First-principles data

| Formula | Space group | System | Functional | Remark | Result |
|---|---|---|---|---|---|
| cubic SrTiO3 | - | Ga_Sr | DD-RSH-CAM | this method missed its lab check | q_max (stable charge states) 1 e; minimum stable charge state -1 e |
| normal spinel MgAl2O4 | - | Na_Mg | hybrid DFT (HSE06) | a lower state may be missing; the carriers may be the host's own; a charge may not be stable; a further charge may be stable; not checked against measurements | q_max (stable charge states) 1 e |
| ferroelectric LiNbO3 | R3c | interstitial Cu | hybrid DFT (HSE06) | a lower state may be missing; a charge may not be stable; the carriers may be the host's own; a further charge may be stable; this method missed its lab check | q_max (stable charge states) 5 e |
| tetragonal BaTiO3 | P4mm | Si on O's site, on the 1b site with 2 Ti neighbours at a mean 2.05 Å | r2SCAN with HSE06 band edges | the perfect host is probably unstable at 0 K; a further charge may be stable | q_max (stable charge states) 4 e; minimum stable charge state 0.00 e |
| AlSb | F-43m | Ta on Al's site | r2SCAN+rVV10 with HSE06 band edges | a charge may not be stable; a further charge may be stable | q_max (stable charge states) 2 e; minimum stable charge state -2 e |
| ordered Ge0.25Si0.75 | P-4m2 | Mn_Si, an ordered alloy, on the 2g site with 2 Si + 2 Ge neighbours at a mean 2.38 Å | hybrid DFT (HSE06) | this method missed its lab check | q_max (stable charge states) 1 e; minimum stable charge state -1 e |
| rutile SnO2 | P4_2/mnm | Li_Sn | DD-RSH-CAM | a further charge may be stable | q_max (stable charge states) 0.00 e; minimum stable charge state -3 e |
| B3 AlAs | - | O_i | r2SCAN with HSE06 band edges | a further charge may be stable; a lower state may be missing | q_max (stable charge states) 0.00 e; minimum stable charge state -2 e |
| beta-Ga2O3 | C2/m | C on Ga's site, on the 4i site with 4 O neighbours at a mean 1.85 Å | r2SCAN with HSE06 band edges | this method missed its lab check | q_max (stable charge states) 1 e; minimum stable charge state 0.00 e |
| diamond (C) | - | Pd_C | hybrid DFT (HSE06) | - | q_max (stable charge states) 2 e |
| alpha-quartz SiO2 | P3_221 | Zn_i | DD-RSH-CAM | a lower state may be missing; this method missed its lab check | q_max (stable charge states) 2 e; minimum stable charge state -2 e |
| rhombohedral LaAlO3 | R-3c | interstitial Ti | r2SCAN with HSE06 band edges | a lower state may be missing; the guest may have taken a host atom's site; a further charge may be stable | q_max (stable charge states) 4 e |
| hexagonal BN | - | Mo_i | r2SCAN+rVV10 with HSE06 band edges | a lower state may be missing; a further charge may be stable | q_max (stable charge states) 2 e |
| ordered In0.125Al0.875N | Cm | Co_i, an ordered alloy | hybrid DFT (HSE06) | a lower state may be missing; this method missed its lab check | q_max (stable charge states) 3 e |
| rutile MgF2 | P4_2/mnm | Si_F | DD-RSH-CAM | a further charge may be stable | q_max (stable charge states) 3 e; minimum stable charge state -3 e |
| β-MoSi2 | - | As_i | DD-RSH-CAM | a further charge may be stable; a lower state may be missing; this method missed its lab check | q_max (stable charge states) 0.00 e; minimum stable charge state -1 e |
| cubic Dy2O3 | - | Ga_Dy, on the 8a site with 6 O neighbours at a mean 2.28 Å | hybrid DFT (HSE06) | the carriers may be the host's own; a charge may not be stable; a further charge may be stable | q_max (stable charge states) 2 e |
| 2H-MoTe2 | P6_3/mmc | Cl_Te | DD-RSH-CAM | a further charge may be stable; this method missed its lab check | q_max (stable charge states) 1 e; minimum stable charge state 0.00 e |
| cubic BAs | F-43m | Na_i | r2SCAN with HSE06 band edges | a lower state may be missing | q_max (stable charge states) 1 e; minimum stable charge state 0.00 e |
| rhombohedral AlF3 | - | N_i | r2SCAN with HSE06 band edges | a lower state may be missing; the guest may have taken a host atom's site; a further charge may be stable; the carriers may be the host's own; a charge may not be stable | q_max (stable charge states) 3 e |
| wurtzite ZnO | P63mc | interstitial Li | hybrid DFT (HSE06) | a lower state may be missing; this method missed its lab check | q_max (stable charge states) 1 e; minimum stable charge state 0.00 e |
| 2H-WSe2 | P6_3/mmc | In_W | r2SCAN+rVV10 with HSE06 band edges | this method missed its lab check | q_max (stable charge states) 0.00 e; minimum stable charge state -2 e |
| YAl3N4 | Cm | Sn on Y's site, an ordered alloy | DD-RSH-CAM | a lower state may be missing; a further charge may be stable; this method missed its lab check | q_max (stable charge states) 1 e; minimum stable charge state 0.00 e |
| CuAu-ordered Ga0.5Al0.5As | P-4m2 | Sb_Ga, an ordered alloy | r2SCAN with HSE06 band edges | - | q_max (stable charge states) 2 e; minimum stable charge state 0.00 e |
| zincblende GaP | F-43m | Sn_Ga | DD-RSH-CAM | a lower state may be missing; a further charge may be stable; this method missed its lab check | q_max (stable charge states) 1 e |
| wurtzite CdS | P63mc | Li on Cd's site | hybrid DFT (HSE06) | not checked against measurements | q_max (stable charge states) 1 e; minimum stable charge state -1 e |
| alpha-Al2O3 | R-3c | As on Al's site | DD-RSH-CAM | a further charge may be stable | q_max (stable charge states) 2 e; minimum stable charge state -4 e |
| fluorite CaF2 | - | Na_Ca | r2SCAN with HSE06 band edges | a further charge may be stable; this method missed its lab check | q_max (stable charge states) 0.00 e; minimum stable charge state -1 e |
| 3C-SiC | F-43m | Li on Si's site | r2SCAN with HSE06 band edges | a further charge may be stable | q_max (stable charge states) 0.00 e; minimum stable charge state -2 e |
| diamond-cubic Ge | Fd-3m | interstitial Mg | r2SCAN with HSE06 band edges | a lower state may be missing; a further charge may be stable; this method missed its lab check | q_max (stable charge states) 2 e; minimum stable charge state 0.00 e |
| wurtzite BeO | - | Ge_Be | DD-RSH-CAM | a further charge may be stable | q_max (stable charge states) 2 e; minimum stable charge state -4 e |
| 2H-MoS2 | - | P_S | hybrid DFT (HSE06) | not checked against measurements | q_max (stable charge states) 0.00 e; minimum stable charge state -1 e |